Within GGA-PBE, a nanosheet of GaSb3Se2Te4 is found to have a lattice constant a of 4.184 Å, a lattice constant b of 7.224 Å and a height between the outermost atoms of 6.930 Å. CuNiTi (space group I4mm) was studied in GGA-PBE, where its volume equals 13 Å³ per atom. Within r²SCAN, Al_P[0] in Al3As3GaP (space group Pm) (32-atom cell, from the pure elements) (remark: doubtful: it includes the strain energy of another functional's geometry) is found to have a formation energy of 4.1 eV. Within PET-OMat-S (machine-learned potential), AlB3Ga2N6 (space group Cm) is found to have a formation energy of -0.6 eV per atom.